First-principles data

[r2SCAN+rVV10] S5Sb4 (space group P21): shear modulus μ = 6 GPa, E-modulus = 14 GPa
[r²SCAN] Sr3Hg2In9 (space group Immm): ρ_calc = 7.21 g cm⁻³, formation energy with respect to competing phases = 20 meV atom⁻¹, E_coh per atom = 2.42 eV/atom, DOS at EF = 0.31 per eV per atom
[r2SCAN+U] CaFeO2 (space group P-421m) (remark: without scattering by spins): a-axis lattice thermal conductivity κ_lat at 300 K (r2SCAN+U, phonon BTE) = 9.94 W m⁻¹ K⁻¹, lattice contribution to the thermal conductivity along b at 300 K (Peierls–Boltzmann equation, r2SCAN with a Hubbard U correction) = 9.94 W m⁻¹ K⁻¹, r²SCAN+U Boltzmann transport lattice thermal conductivity κ_lat along [001] at 300 K = 6.17 W m⁻¹ K⁻¹, phonon thermal conductivity κph in the direction where it is highest, from the Boltzmann equation with r2SCAN+U at 300 K = 9.94 W m⁻¹ K⁻¹, orientation-averaged κph at 300 K with all elements monoisotopic (Boltzmann transport, r2SCAN with a Hubbard U correction) = 8.74 W m⁻¹ K⁻¹
[r²SCAN] K2SnSb (space group Pbcm): ρ_calc = 3.68 g cm⁻³, formation energy with respect to competing phases = -13 meV atom⁻¹, E_coh per atom = 2.38 eV/atom, DOS at EF = 0.16 per eV per atom
[r2SCAN+rVV10] KNOF2 (space group Pnma): net magnetic moment μ = 0.00 μB per atom
[r²SCAN] BrGdMoO4 (space group P-1): bulk modulus B = 54 GPa
[Meep, on r2SCAN] MnPd4 (space group I4/m): contrast for dense lines and spaces on the mask = 94.1 %, reticle-induced offset in best focus between two pitches = 14.4 nm
[a model fitted to full electron-phonon transport (PBEsol, on bands fitted to HSE06's, with spin-orbit coupling)] AgTe2Y (space group P-421m): p-type PF_max (averaged over directions, model fitted to full electron-phonon matrix elements) = 9.0 μW/(cm K²), peak directionally averaged thermoelectric power factor for electrons, predicted by a model fit to full matrix elements = 6.6 μW/(cm K²)